Simulation summary

At the r2SCAN level, Mo2Ga2C [P63/mmc] shows a highest phonon frequency ω_max of 657 cm^-1, a mean vibrational frequency of 258 cm^-1, a ΘD from the first moment of the phonon DOS of 495 K, a width of the largest phonon bandgap of 233 cm^-1, a phonon zero-point energy EZP of 48.0 meV per atom and a gravimetric heat capacity at constant volume (298 K) of 0.310 kJ/(kg K).

At the r2SCAN level, Ag2PdPt3S8 [P2/m] (remark: may be too low, without LO-TO splitting) shows a highest phonon frequency ω_max of 381 cm^-1.

According to r2SCAN+rVV10, Ge2S3 [Pnma] has a highest phonon frequency ω_max of 370 cm^-1, a highest zone-center longitudinal optical phonon frequency of 369 cm^-1, a mean vibrational frequency of 211 cm^-1, a ΘD from the first moment of the phonon DOS of 405 K, a width of the largest phonon bandgap of 0 cm^-1 and a phonon zero-point energy EZP of 39.2 meV per atom.

According to r2SCAN+rVV10, Ag2GaInTe4 [I-42m] (remark: may be too low, without LO-TO splitting) has a highest phonon frequency ω_max of 220 cm^-1.

At the r2SCAN+rVV10 level, KRbS [Pnma] shows a highest phonon frequency ω_max of 248 cm^-1, a highest zone-center longitudinal optical phonon frequency of 248 cm^-1, a mean vibrational frequency of 116 cm^-1, a ΘD from the first moment of the phonon DOS of 222 K, a width of the largest phonon bandgap of 0 cm^-1 and a phonon zero-point energy EZP of 21.5 meV per atom.

At the r2SCAN level, α-BaF6Zr shows a highest phonon frequency ω_max of 586 cm^-1, a highest zone-center longitudinal optical phonon frequency of 586 cm^-1, a mean vibrational frequency of 262 cm^-1, a ΘD from the first moment of the phonon DOS of 504 K, a width of the largest phonon bandgap of 15 cm^-1 and a phonon zero-point energy EZP of 48.8 meV per atom.

According to r2SCAN, thenardite (Na2SO4) [Fddd] has a highest phonon frequency ω_max of 1202 cm^-1, a highest zone-center longitudinal optical phonon frequency of 1201 cm^-1, a mean vibrational frequency of 435 cm^-1, a ΘD from the first moment of the phonon DOS of 835 K, a width of the largest phonon bandgap of 338 cm^-1 and a phonon zero-point energy EZP of 81.0 meV per atom.

At the r2SCAN level, NdO9P3 [C2221] shows a highest phonon frequency ω_max of 1370 cm^-1, a highest zone-center longitudinal optical phonon frequency of 1365 cm^-1, a mean vibrational frequency of 521 cm^-1, a ΘD from the first moment of the phonon DOS of 1000 K, a width of the largest phonon bandgap of 133 cm^-1 and a phonon zero-point energy EZP of 96.9 meV per atom.